Simulation summary

1. Co2 Pd1 Se12 Ta4 [C2/m, #12], r²SCAN meta-GGA geometry, axes labelled c, a, b from longest to shortest: LAK + Boltzmann transport with a constant mean free path (remark: the same calculation in r2SCAN missed its lab check; without dispersion, so weakly bound layers or chains may lie too far apart; its Fermi surface is small, so slight doping could change this greatly; may not be converged; so anisotropic that a polycrystal's value can lie far from the mean; numerically unsure, as it hardly conducts in one direction) effective carrier density derived from the magnitude of the averaged Hall coefficient at 295 K 0.0565 ×10²² cm⁻³